Calculated properties

gaseous GaCl2(StBu), name: (tert-butanethiolato)dichlorogallium
functional: binary-encounter-Bethe (BEB) theory on G0W0 levels//ωB97X-D3(BJ)
remark: not checked against measurements
total electron impact ionisation cross-section at 10 eV: 0.0444 Å²
total electron impact ionisation cross-section at 12 eV: 0.629 Å²
total electron impact ionisation cross-section at 15 eV: 3.45 Å²
total electron impact ionisation cross-section at 20 eV: 9.28 Å²
total electron impact ionisation cross-section at 30 eV: 17.2 Å²
total electron impact ionisation cross-section at 50 eV: 23.3 Å²

a-InGaO (In:Ga = 2:1), O atom (neighbours Ga at 1.85 Å (which has 5 O), Ga at 1.96 Å (5 O), In at 2.08 Å (5 O)), defect-free, quenched sample 5, 1 eV broadening, energy scale calibrated to ZnO's measured peak
functional: LAK with a full core hole on r²SCAN geometries
remark: not checked against measurements; a learned potential made the glass
X-ray absorption cross-section σ at O K-edge peak 1 of 2: 1.18 Mb
absolute height of the 2nd of 2 peaks in the oxygen K-edge absorption spectrum: 0.64 Mb